Simulation summary

With r²SCAN+rVV10 with HSE06 band edges, we obtain for S on W's site in W2SeS3 in Pm (site 1b at 0.49 0.5 1.0) an E_ZPL (hole capture, initial charge -1) of 0.77 eV, a Franck–Condon relaxation energy on hole trapping by the -1 charge state of 0.03 eV, a luminescence band maximum for radiative capture of a hole by the defect with charge -1 of 0.74 eV and a photoluminescence linewidth at room temperature for recombination of a valence-band hole with the defect in charge state -1 of 0.09 eV.
Calculations on a neutral Ge vacancy in BaGeO3 in P212121 (Ge-rich) with DFT-r2SCAN yield a defect formation enthalpy ΔH_f of 7.96 eV.
Calculations on the (001) facet of orthorhombic CaMgAg in Pnma (outermost layer Ca, subsurface Ag) with DFT-r2SCAN yield an E_vac − E_F of 2.86 eV.
Calculations on the (100) facet of tetragonal Sc2MgSi2 in P4/mbm (outermost layer half a layer of Mg, subsurface Si) with DFT-r2SCAN yield a shift of the outer Mg atoms toward the vacuum, relative to the slab midplane of 0.00 Å.